We ran DFT-HSE06 on Ag$_2$HgCl$_4$ [I-4, tetragonal] and found that its calculated minimum direct energy gap is 2.30 eV, its calculated E$_{gap}$ with SO coupling is 2.05 eV and its calculated minimum direct band gap with spin-orbit coupling is 2.28 eV.